Simulation summary

monoclinic Sr2AlO3Br (#14) by DFT (r2SCAN) => volume 19.5 Å³ per atom
orthorhombic Sc3Te2S (#71) by DFT (r2SCAN) => volume 22.9 Å³ per atom
orthorhombic perovskite ScCrO3 by r²SCAN (on a learned potential's structures, which DFT didn't relax again where its forces were small, with any size correction from that potential's own relaxations) (remark: here with no correction for the supercell's size) => migration barrier for O by vacancies in all three directions 0.99 eV
monoclinic AlNbO4 by DFT (r2SCAN) => shear modulus 67 GPa, Young's modulus 178 GPa
corundum-type Mg4Nb2O9 by r²SCAN+rVV10 => density 4.43 g/cm³, energy above competing phases -14 meV/atom, cohesive energy 6.14 eV/atom
monoclinic Rb2InGe4As7 (#8) by G0W0 from r²SCAN (with r²SCAN's spin-orbit coupling added) => calculated least direct gap by G0W0 with spin-orbit coupling 1.15 eV, calculated excess of the least direct gap over the band gap by G0W0 with spin-orbit coupling 0.05 eV
orthorhombic TlF(100) (#57) by DD-RSH-CAM, as a correction to r²SCAN+rVV10 => ionisation energy by DD-RSH-CAM 6.39 eV, electron affinity by DD-RSH-CAM 2.13 eV
rhombohedral ScHfN2 (#166), isolated Pt impurity by DFT (r2SCAN) => heat of solution of Pt 3.01 eV, heat of solution of Pt at saturation 4.77 eV, change of volume by one atom of Pt 17.0 Å³
MgZr3Co8 (R3m) by DFT (r2SCAN) => calculated band gap 0.00 eV
1:2 ordered perovskite Ba3MgNb2O9(01-12) by DFT (r2SCAN) => surface energy 0.94 J/m²
CePt2Au3 (Imm2) by DFT (r2SCAN) => density 16.20 g/cm³, energy above competing phases -9 meV/atom, cohesive energy 4.94 eV/atom, states at Fermi level 0.38 per eV per atom
TaSe (R-3m) by r²SCAN+rVV10 => net magnetic moment 0.00 μB per atom
cubic CaNi7O12(321) (#204) by DFT (r2SCAN) => surface energy 1.50 J/m²
rhombohedral VTeS (#160) by r²SCAN+rVV10 => formation energy -0.72 eV per atom
orthorhombic NdCrO3(111) (#62) by DFT (r2SCAN) (remark: may be polar) => surface energy 1.91 J/m²
Sc2S3 (Fddd), Ge on Sc's site by the study of a defect (r²SCAN, against HSE06's band edges) => defect's formation energy in mid-gap, under the growth that favours it 1.09 eV
Li2MgSiO4 (Pc) by hybrid DFT (HSE06) => calculated band gap 6.96 eV
Cs3Ca2Br7 (I4/mmm) by DFT (r2SCAN) => formation energy -2.22 eV per atom
rhombohedral RbCrF6 (#148), start: HSE06 by DFT (HSE06) => band gap of the HSE06 run from which G0W0 starts 2.96 eV
V3C2 (Cmcm), interstitial F by DFT (r2SCAN) => change of the cell's net moment with one F atom added 0.00 μB
monoclinic Mg2ZnS3 (#9) by DFT (r2SCAN) => depth of the self-trapped hole's level 1.16 eV, hole self-trapping energy 0.01 eV
RbZn4P3 (P4/mmm) by DD-r²SCANH with spin-orbit coupling => excess of the least direct gap over the band gap by DD-r2SCANH 0.00 eV
Ga2AlP3 (I-4m2), (001) surface by DFT (r2SCAN) => surface energy 1.23 J/m²
hexagonal NiPdSi(20-21) (#189), spin-restricted by DFT (r2SCAN) => surface energy 1.84 J/m²